An N atom (in C4H12NSi; bonded to 2 C and Si) of the adsorbed product of the step N-H* + SiH2(NEt2)2 → N-SiH2(NEt2)* + HNEt2 on NH/TiN(111) (1 ML, bulk-continuation N sites) (at a coverage of 1.08/nm²) was studied in PBEsol ΔSCF on r2SCAN+rVV10 geometries (remark: not checked against measurements; an idealized termination; the product may have lower forms; the hole is probably overscreened in this small cell), where its core-level N 1s binding-energy shift (relative to N bonded to 2 C and Si in gaseous SiH2(NEt2)2, after adding the adsorbate-free surface's work function) equals -1.76 eV. Within PBEsol ΔSCF on r2SCAN+rVV10 geometries, an N atom (in C9H24HfN3; bonded to 2 C and Hf, and to Zr of the surface; one of 2 alike) of the adsorbed product of the step Hf(NEtMe)4 → Hf(NEtMe)3* + NEtMe* on clean (-111) face of ZrO2 in the monoclinic phase (at a coverage of 0.75/nm²) (remark: not checked against measurements; the product may have lower forms) is found to have a change in N 1s binding energy from its value for N bonded to 2 C and one Hf in tetrakis(ethylmethylamido)hafnium(IV) vapour of 0.18 eV.